Computed values

PBEsol predicts that Li2NbBiO6 (R-3) has a hole effective mass (harmonic mean over directions) of 2.158 mₑ.
PBEsol predicts that CuAuRe2O8 (I-4) has a mean atomic volume of 12.9 A^3/atom.